First-principles data

crystal & symmetry & case & theory & remark & result \\
\hline
O vacancy near the Al$_2$O$_3$/cation-terminated In$_{0.5}$Ga$_{0.5}$As(001) interface & - & 2.0 Å into the amorphous Al2O3 from interface 1, the upper cation-terminated (001) face of In0.5Ga0.5As against Al2O3, total charge 0, reaction: the O vacancy + H2 → 2 H on its cations & RPBE + transition-state theory with a kT/h prefactor & one path at one site in one model; not checked against measurements & lg(k$_f$/s⁻¹), ZPE-corrected, at 125 °C 4.0; lg(k$_f$/s⁻¹), ZPE-corrected, at 400 °C 7.9; log10 of the backward rate constant in s⁻¹, including ZPE correction, at 125 °C -4.5; log10 of the backward rate constant in s⁻¹, including ZPE correction, at 400 °C 2.8 \\
reaction Mo(CH2CHCH2)Cp(CO)2* → MoCp(CO)2* + CH2CHCH2* on Mo(321) precovered with 6.6 CO per nm² & - & lateral cell area: 1.67 nm² & RPBE//rev-vdW-DF2 & the barrier may be far too high, as the path may not begin at the reactant's lowest pose; the clean surface was searched harder than the layer; the saddle is mainly another motion than the bond's breaking; the clean surface's value is doubtful; it binds differently on the clean surface & ΔΔE_TS (covered − clean, each vs. gas phase) 1.63 eV \\
hexagonal BN & - & O–vacancy defect pair (O$_{\mathrm{N}}$–Vac$_{\mathrm{B}}$), at the measured lattice, charge 0, spin 1, about C2v symmetry, nucleus: B with 3 N at 1.40 to 1.45 Å, 1.4 Å from the atom with the most spin, mean of 2 alike & r2SCAN on HSE06 geometries & in a test radical the isotropic part was over 25% off the all-electron value & a$_{iso}$(¹¹B) -9.73 MHz; dipolar hyperfine coupling T of ¹¹B (A∥ = a$_{iso}$ + 2T) 3.50 MHz \\
IrO2 & P42/mnm & Mn migration by the interstitial mechanism & DFT-r2SCAN & not checked against measurements & migration energy along [001] 0.19 eV; migration energy for three-dimensional diffusion 1.96 eV; highest saddle-point energy along the Mn diffusion path relative to bulk Mn 1.04 eV \\
gaseous Ni(CO)3(NMe3) & - & name: tricarbonyl(trimethylamine)nickel & binary-encounter-Bethe (BEB) theory on G0W0 levels//ωB97X-D3(BJ) & not checked against measurements & ⟨σ$_{ion}$ v⟩ for Maxwellian electrons at kT_e = 2 eV 8.4e-16 m³/s; ⟨σ$_{ion}$ v⟩ for Maxwellian electrons at kT_e = 3 eV 5e-15 m³/s; ⟨σ$_{ion}$ v⟩ for Maxwellian electrons at kT_e = 5 eV 2.9e-14 m³/s; ⟨σ$_{ion}$ v⟩ for Maxwellian electrons at kT_e = 10 eV 1.5e-13 m³/s \\
O vacancy capturing one H in amorphous In-Si-O (In:Si = 5:1) & - & avg. over sites & DD-PBE0 & a learned potential made the glass; not checked against measurements; in r2SCAN it would probably ionise first at some sites & lowest saddle-point energy relative to the metal-bound H state for a single hop to a hydroxyl, q = +1 1.23 eV; min. hopping barrier (single hop), H moving among metals, charge state +1 1.37 eV \\
amorphous InGaZnO_x (In/Ga/Zn molar ratio 5/1/6) & - & O atom (bonded to 2 In and 2 Zn at 2.01 to 2.16 Å), defect-free quenched configuration #7 & HSE06 on r2SCAN geometries & such values missed their lab check; a learned potential made the glass & ¹⁷O C_Q -2.16 MHz \\
aqueous-phase scission of the silicon–oxygen bond in Si(OSiH$_3$)$_3$-OH (a molecular model for SiO$_2$) by the NH$_2$O⁻ ion & - & 3 extra explicit H2O, [etchant] = 1 M, associative pathway & PBE0-D3(BJ)/SMD//B3LYP-D4 & this method missed its lab check; the change with temperature is unreliable & per-bond log10 TST rate (rate in s⁻¹) for 1 M etchant at T = 80 °C -2.0 \\
amorphous SiO2 with 2.1 OSiMe3 and 2.1 OH per nm² & - & C atom (in C5H8O2; bonded to H and 2 C) of reacted acetylacetone (enol) (turned into C6H11O2 (with CH3 from the slab, on Si)), coverage 0.69 per nm² & PBEsol ΔSCF on r2SCAN+rVV10 geometries & not checked against measurements; one small patch, and a learned potential made the glass; the surface is metastable, as it has a lower form; other products may be lower & ΔBE(C 1s) vs. C bonded to H and 2 C in Hacac(g) -1.45 eV \\
a shorted capacitor of wurtzite Al0.75Y0.25N (0001) between Mo(110) electrodes & - & 8 cation planes thick, ordered alloy with zigzag chains of the rarer cation, bcc Mo strained to fit the film, single domain, planes counted from the interface that the polarization points away from & r2SCAN+rVV10 & not checked against measurements; the electrode is strained by up to 5.1%; an interface reacted & local cation–anion polar displacement normal to the interface at cation plane 7 0.61 Å; local cation–anion polar displacement normal to the interface at cation plane 8 0.44 Å \\
gaseous TeH(OtBu) & - & name: (tert-butoxo)hydridotellurium & r2SCAN-D4//ωB97X-D3(BJ) & not checked against measurements; the ion is at best metastable & IP_ad 7.76 eV \\
substrate-free (01$\bar{1}$1) slab of 6 cation planes cut from hexagonal La$_2$O$_3$ (space group P-3m1) & - & hkl for a 3.9 × 3.9 × 6.1 Å cell, 2×1 in-plane cell, +8 H$_2$O per face per 55 Å² & r2SCAN+rVV10 & not checked against measurements; some molecules are loosely bound and turn easily; sensitive to the arrangement of H & unsigned vacuum potential jump ΔV$_{vac}$ between opposite faces 0.00 eV; ionization energy shift with respect to the bare film (referenced to the bulk band edge, average of both faces) -0.09 eV \\